DFT results

Calculations on Li on Zn's site in amorphous InGaZnO4 (mean over sites) with HSE06 (remark: this method failed its lab check; a learned potential made the glass) yield a (0/−1) thermodynamic transition level above the valence band edge of 0.80 eV and a (0/−1) thermodynamic transition level below the conduction band edge of 1.89 eV. With r2SCAN, we obtain for the point defect Ni_i in amorphous AlO (atomic ratio Al:O = 40:60) (mean across sites) (remark: the same calculation in HSE06 failed its lab check; a learned potential made the glass) a (+3/+2) thermodynamic transition level above the valence band edge of -0.56 eV, a (+2/+1) thermodynamic transition level above the valence band edge of 1.72 eV and a (+1/0) thermodynamic transition level above the valence band edge of 3.08 eV. With r2SCAN, we obtain for the point defect Zr_Y in amorphous YO (atomic ratio Y:O = 40:60) (mean across sites) (remark: the same calculation in HSE06 failed its lab check; a learned potential made the glass) a (+1/0) thermodynamic transition level above the valence band edge of 3.90 eV, a (0/−1) thermodynamic transition level above the valence band edge of 3.96 eV and a (+1/−1) thermodynamic transition level above the valence band edge of 3.93 eV. Calculations on the point defect S_O in amorphous HfSiNO (atomic ratio Hf:Si:N:O = 18.2:18.2:18.2:45.5) (mean across sites) with HSE06 (remark: this method failed its lab check in oxides; a learned potential made the glass) yield a (+2/+1) thermodynamic transition level above the valence band edge of 1.63 eV, a (+2/+1) thermodynamic transition level below the conduction band edge of 2.76 eV, a (+1/0) thermodynamic transition level above the valence band edge of 0.71 eV and a (+1/0) thermodynamic transition level below the conduction band edge of 3.68 eV. Calculations on the point defect Sr_Si in amorphous SiO (atomic ratio Si:O = 33.3:66.7) (mean across sites) with HSE06 (remark: this method failed its lab check; a learned potential made the glass; HSE06 spreads holes too much in silica) yield a (0/−1) thermodynamic transition level above the valence band edge of 3.80 eV, a (0/−1) thermodynamic transition level below the conduction band edge of 3.70 eV, a (−1/−2) thermodynamic transition level above the valence band edge of 3.88 eV, a (−1/−2) thermodynamic transition level below the conduction band edge of 3.61 eV, a (0/−2) thermodynamic transition level above the valence band edge of 3.84 eV and a (0/−2) thermodynamic transition level below the conduction band edge of 3.65 eV. Calculations on interstitial B in amorphous ZnSnO3 (mean over sites) with HSE06 (remark: this method failed its lab check; a learned potential made the glass; only 2 of 6 sites gave a value) yield a (+3/+2) thermodynamic transition level above the valence band edge of 2.73 eV, a (+3/+2) thermodynamic transition level below the conduction band edge of -0.15 eV, a (+2/+1) thermodynamic transition level above the valence band edge of 1.71 eV and a (+2/+1) thermodynamic transition level below the conduction band edge of 0.88 eV. Calculations on the point defect O_i in amorphous HfO (atomic ratio Hf:O = 33.3:66.7) (mean across sites) with HSE06 (remark: this method failed its lab check; a learned potential made the glass) yield a (+1/0) thermodynamic transition level above the valence band edge of 0.96 eV, a (+1/0) thermodynamic transition level below the conduction band edge of 4.66 eV, a (0/−1) thermodynamic transition level above the valence band edge of 2.18 eV, a (0/−1) thermodynamic transition level below the conduction band edge of 3.43 eV, a (−1/−2) thermodynamic transition level above the valence band edge of 1.49 eV and a (−1/−2) thermodynamic transition level below the conduction band edge of 4.13 eV. Calculations on Ge on Sn's site in amorphous SnO2 (mean over sites) with r2SCAN (remark: the same calculation in HSE06 failed its lab check; a learned potential made the glass) yield a (+1/0) thermodynamic transition level above the valence band edge of 0.16 eV. Calculations on the point defect In_Sr in amorphous SrTiO (atomic ratio Sr:Ti:O = 20:20:60) (mean across sites) with r2SCAN (remark: the same calculation in HSE06 failed its lab check; a learned potential made the glass) yield a (+1/0) thermodynamic transition level above the valence band edge of 3.02 eV, a (0/−1) thermodynamic transition level above the valence band edge of 2.32 eV and a (+1/−1) thermodynamic transition level above the valence band edge of 2.67 eV. Calculations on the point defect Si_O in amorphous LaAlO (atomic ratio La:Al:O = 20:20:60) (mean across sites) with r2SCAN (remark: the same calculation in HSE06 failed its lab check; a learned potential made the glass) yield a (+2/+1) thermodynamic transition level above the valence band edge of 3.42 eV, a (+1/0) thermodynamic transition level above the valence band edge of 2.95 eV, a (0/−1) thermodynamic transition level above the valence band edge of 3.62 eV, a (−1/−2) thermodynamic transition level above the valence band edge of 3.08 eV, a (+2/0) thermodynamic transition level above the valence band edge of 3.19 eV and a (0/−2) thermodynamic transition level above the valence band edge of 3.35 eV. Calculations on the point defect Pb_Ti in amorphous TiO (atomic ratio Ti:O = 33.3:66.7) (mean across sites) with r2SCAN (remark: the same calculation in HSE06 failed its lab check; a learned potential made the glass) yield a (+1/0) thermodynamic transition level above the valence band edge of 0.47 eV, a (0/−1) thermodynamic transition level above the valence band edge of 1.95 eV, a (−1/−2) thermodynamic transition level above the valence band edge of 0.92 eV and a (0/−2) thermodynamic transition level above the valence band edge of 1.43 eV. With r2SCAN, we obtain for the point defect Ga_Si in amorphous Si3N4 (mean across sites) (remark: the same calculation in HSE06 failed its lab check in oxides; a learned potential made the glass) a (0/−1) thermodynamic transition level above the valence band edge of 0.22 eV, a (−1/−2) thermodynamic transition level above the valence band edge of 2.58 eV, a (−2/−3) thermodynamic transition level above the valence band edge of 3.10 eV and a (−1/−3) thermodynamic transition level above the valence band edge of 2.84 eV. With HSE06, we obtain for the point defect N_i in amorphous ZrO (atomic ratio Zr:O = 33.3:66.7) (mean across sites) (remark: this method failed its lab check; a learned potential made the glass) a (−2/−3) thermodynamic transition level above the valence band edge of 2.50 eV, a (−2/−3) thermodynamic transition level below the conduction band edge of 2.71 eV, a (+1/−1) thermodynamic transition level above the valence band edge of 2.52 eV, a (+1/−1) thermodynamic transition level below the conduction band edge of 2.68 eV, a (−1/−3) thermodynamic transition level above the valence band edge of 3.11 eV and a (−1/−3) thermodynamic transition level below the conduction band edge of 2.10 eV. With r2SCAN, we obtain for the point defect N_i in amorphous TaO (atomic ratio Ta:O = 28.6:71.4) (mean across sites) (remark: the same calculation in HSE06 failed its lab check; a learned potential made the glass) a (+1/0) thermodynamic transition level above the valence band edge of 1.65 eV, a (0/−1) thermodynamic transition level above the valence band edge of 2.24 eV, a (−1/−2) thermodynamic transition level above the valence band edge of 2.41 eV, a (−2/−3) thermodynamic transition level above the valence band edge of 1.72 eV, a (0/−2) thermodynamic transition level above the valence band edge of 2.33 eV and a (−1/−3) thermodynamic transition level above the valence band edge of 2.07 eV. With HSE06, we obtain for the point defect Nb_Al in amorphous AlN (atomic ratio Al:N = 50:50) (mean across sites) (remark: this method failed its lab check in oxides; a learned potential made the glass; often metastable) a (0/−1) thermodynamic transition level above the valence band edge of 3.34 eV and a (0/−1) thermodynamic transition level below the conduction band edge of 0.18 eV. Calculations on Pt on Al's site in amorphous Zr2Al2O7 (mean over sites) with HSE06 (remark: this method failed its lab check; a learned potential made the glass) yield a (+1/0) thermodynamic transition level above the valence band edge of 2.30 eV, a (+1/0) thermodynamic transition level below the conduction band edge of 2.97 eV, a (0/−1) thermodynamic transition level above the valence band edge of 2.18 eV, a (0/−1) thermodynamic transition level below the conduction band edge of 3.09 eV, a (−1/−2) thermodynamic transition level above the valence band edge of 4.15 eV and a (−1/−2) thermodynamic transition level below the conduction band edge of 1.12 eV.